First-principles data

| Compound | Symmetry | Method | Centre of the most intense infrared absorption band [cm⁻¹] | Intensity of the strongest IR band [km/mol] | Total IR intensity [km/mol] | Wavenumber of the highest-lying longitudinal polar phonon [cm⁻¹] |
|---|---|---|---|---|---|---|
| MgMnGe2O6 | C2/c, monoclinic | r2SCAN+U and HSE06 | 739 | 995 | 5946 | 894 |
| Sr(OH)2 | Pnma, orthorhombic | DFT-r2SCAN | 3585 | 560 | 2125 | 3784 |
| orthorhombic CsPbBr3 | Pnma, orthorhombic | r2SCAN+rVV10 and r2SCAN | 61 | 173 | 467 | 155 |
| nickel palladium oxide Ni6PdO8 | Fm-3m, cubic | r2SCAN+U and HSE06 | 400 | 4463 | 7448 | 643 |
| WMoSe4 | Cmm2 | r2SCAN+rVV10 and r2SCAN | 287 | 44.2 | 128 | 343 |
| cesium nickel fluoride Cs4Ni3F10 | Cmce, orthorhombic | r2SCAN+U and HSE06 | 388 | 481 | 2966 | 482 |
| GeSbSe | Pnna, orthorhombic | r2SCAN+rVV10 and r2SCAN | 241 | 56.4 | 296 | 304 |
| CaCu2SiS4 | I-42m, tetragonal | DFT-r2SCAN | 515 | 1009 | 2721 | 550 |
| Cd2GeAs4 | Pnma, orthorhombic | DFT-r2SCAN | 201 | 143 | 876 | 284 |
| Na4Al3Ge3O12Cl | P-43n, cubic | DFT-r2SCAN | 845 | 6530 | 11003 | 930 |
| lead sulfide PbS2 | Pa-3, cubic | r2SCAN+rVV10 and r2SCAN | 120 | 869 | 919 | 189 |
| lithium zirconium fluoride Li2ZrF6 | C2/c, monoclinic | DFT-r2SCAN | 237 | 536 | 3361 | 684 |
| MgH4C4O6 | C2/c | DFT-r2SCAN | 3220 | 3993 | 9516 | 3311 |
| gallium aluminum oxide Ga3AlO6 | R-3, rhombohedral | DFT-r2SCAN | 507 | 2690 | 7507 | 759 |
| vanadium oxide V3O7 | Pmmn, orthorhombic | r2SCAN+U+rVV10 and HSE06 | 589 | 3447 | 11599 | 1112 |
| Ag2Pd(SO4)2 | P-1, triclinic | DFT-r2SCAN | 908 | 2481 | 7396 | 1237 |
| BiGa3(BO3)4 | R32, rhombohedral | DFT-r2SCAN | 1222 | 4954 | 18598 | 1428 |
| rubidium chromium sulfide RbCr5S8 | C2/m, monoclinic | r2SCAN and HSE06 | 307 | 903 | 4549 | 396 |
| Sn3(PO4)F3 | R3, rhombohedral | DFT-r2SCAN | 1045 | 2045 | 7445 | 1087 |
| Hg2SO4 | P2/c, monoclinic | r2SCAN+rVV10 and r2SCAN | 927 | 1556 | 5117 | 1226 |
| SrAu2GeSe2S2 | C2, monoclinic | r2SCAN+rVV10 and r2SCAN | 361 | 301 | 1261 | 376 |
| La2SeF4 | R-3m, rhombohedral | DFT-r2SCAN | 177 | 1084 | 2674 | 426 |
| Cu3VTe2Se2 | Cmm2 | DFT-r2SCAN | 340 | 47.6 | 192 | 342 |
| Cs2ZnRu(CN)6 | Fm-3m | DFT-r2SCAN | 2134 | 4381 | 5739 | 2154 |